Simulation summary

LaF3 in P63cm by r²SCAN => average volume of lanthanum atoms by Bader partitioning 16.9 Å^3, average volume of fluorine atoms by Bader partitioning 12.6 Å^3
C13H18N2OS in Cc by r²SCAN+rVV10 => average volume of carbon atoms by Bader partitioning 9.2 Å^3, average volume of hydrogen atoms by Bader partitioning 6.4 Å^3, average volume of oxygen atoms by Bader partitioning 14.9 Å^3, average volume of nitrogen atoms by Bader partitioning 12.3 Å^3, average volume of sulfur atoms by Bader partitioning 28.1 Å^3
Y3Au2Al9 in Immm by r²SCAN => average volume of yttrium atoms by Bader partitioning 16.3 Å^3, average volume of gold atoms by Bader partitioning 32.7 Å^3, average volume of aluminum atoms by Bader partitioning 17.0 Å^3
Sr2PdAgAl4 in Amm2 by r²SCAN => average volume of strontium atoms by Bader partitioning 20.9 Å^3, average volume of palladium atoms by Bader partitioning 34.2 Å^3, average volume of silver atoms by Bader partitioning 32.0 Å^3, average volume of aluminum atoms by Bader partitioning 19.2 Å^3
Y5MgZn6 in Immm by r²SCAN => average volume of yttrium atoms by Bader partitioning 17.4 Å^3, average volume of magnesium atoms by Bader partitioning 7.3 Å^3, average volume of zinc atoms by Bader partitioning 27.8 Å^3
K2Mg5Sn3 in I4/mmm by r²SCAN => average volume of potassium atoms by Bader partitioning 25.9 Å^3, average volume of magnesium atoms by Bader partitioning 8.6 Å^3, average volume of tin atoms by Bader partitioning 64.5 Å^3
Sr2Zn5Si in Cmcm by r²SCAN => average volume of strontium atoms by Bader partitioning 18.8 Å^3, average volume of zinc atoms by Bader partitioning 20.0 Å^3, average volume of silicon atoms by Bader partitioning 30.1 Å^3
SrCaCuSb2 in Cmc21 by r²SCAN+rVV10 => average volume of strontium atoms by Bader partitioning 21.8 Å^3, average volume of calcium atoms by Bader partitioning 13.9 Å^3, average volume of copper atoms by Bader partitioning 18.2 Å^3, average volume of antimony atoms by Bader partitioning 43.4 Å^3
Zn2In2F7 in C2/m by r²SCAN => average volume of zinc atoms by Bader partitioning 9.2 Å^3, average volume of indium atoms by Bader partitioning 18.9 Å^3, average volume of fluorine atoms by Bader partitioning 13.1 Å^3
SmOs2Si2 in I4/mmm by r²SCAN => average volume of samarium atoms by Bader partitioning 17.1 Å^3, average volume of osmium atoms by Bader partitioning 21.6 Å^3, average volume of silicon atoms by Bader partitioning 12.5 Å^3
Ba8AgAu3 in R-3m by r²SCAN+rVV10 => average volume of barium atoms by Bader partitioning 47.4 Å^3, average volume of silver atoms by Bader partitioning 49.5 Å^3, average volume of gold atoms by Bader partitioning 48.9 Å^3
ordered Ba0.5Ca2.5Ag in Immm by r²SCAN => average volume of barium atoms by Bader partitioning 39.6 Å^3, average volume of calcium atoms by Bader partitioning 24.2 Å^3, average volume of silver atoms by Bader partitioning 61.9 Å^3